First-principles data

r²SCAN+U predicts that Cu3WO6 [Pa-3] (temperature: 300) has a four-phonon scattering fraction for heat-carrying modes at room temperature from the Boltzmann transport equation with r2SCAN+U of 21.0 % and a r2SCAN+U BTE phonon MFP at 50% thermal conductivity accumulation at room temperature of 36.8 nm.
DFT-PBEsol gives the (1 1 4) surface plane of MgPdAs [I4/mmm] a surface energy of 0.9 J m-2.
an independent-particle absorption spectrum (r²SCAN, shifted to HSE06's gap) gives GaO [Pnnm] a calculated optical absorption edge minus bandgap of 0.02 eV, a 589 nm birefringence of 0.234 and a real part of the complex refractive index at 589 nm of 2.07.
DFT-r2SCAN gives the (1 1 0) surface plane of ordered Sn0.25Ge0.5Si0.25 [I-42d] a surface energy of 1.1 J m-2.
DFT-r2SCAN predicts that the (11-20) surface of ZnAlAsS [R3m] has an ionization potential (IP) of 5.7 eV.
r²SCAN+U gives the (010) surface of K3VO4 [Pnma] a surface energy of 0.4 J m-2.
DFT-PBEsol gives Nb9AuIn [R3m] a net magnetic moment μ of 0.0 μ_B/atom.
r²SCAN+U predicts that SrMn(CO3)2 [P-1] has an incompressibility of 79 GPa.